Simulation summary

* ZnInGaO4 in R3m, As on Ga's site, ordered model, charge +2, no free-carrier scattering, 1e20 defects/cm³: HSE06 (partly with r2SCAN force constants) + T-matrix and Boltzmann transport (remark: the same calculation in r2SCAN missed its lab check on dopants that give free carriers; the real, disordered material conducts heat much less well) mean inverse phonon lifetime at 0.5 THz from the defect mass difference alone 3e-05 ns⁻¹, mean inverse phonon lifetime at 1 THz from the defect mass difference alone 0.00047 ns⁻¹, mean inverse phonon lifetime at 1.5 THz from the defect mass difference alone 0.0025 ns⁻¹, mean inverse phonon lifetime at 2 THz from the defect mass difference alone 0.0077 ns⁻¹, mean inverse phonon lifetime at 3 THz from the defect mass difference alone 0.013 ns⁻¹, mean inverse phonon lifetime at 4 THz from the defect mass difference alone 0.13 ns⁻¹
* wurtzite gallium mononitride in P6_3mc, No. 186, Sb substituting for Ga, neutral, defect concentration 1 × 10²⁰ cm⁻³: r2SCAN + T-matrix and Boltzmann transport (remark: this method missed its lab check) mean inverse phonon lifetime at 1 THz from the defect mass difference alone 0.027 ns⁻¹, mean inverse phonon lifetime at 1.5 THz from the defect mass difference alone 0.15 ns⁻¹, mean inverse phonon lifetime at 2 THz from the defect mass difference alone 0.58 ns⁻¹, mean inverse phonon lifetime at 3 THz from the defect mass difference alone 5.7 ns⁻¹, mean inverse phonon lifetime at 4 THz from the defect mass difference alone 45 ns⁻¹, mean inverse phonon lifetime at 6 THz from the defect mass difference alone 22 ns⁻¹